Calculated properties

Q: What does r2SCAN give for Fe₂Cs₆O₅ (space group C2/m)?
A: The computed smallest direct gap is 2.05 eV.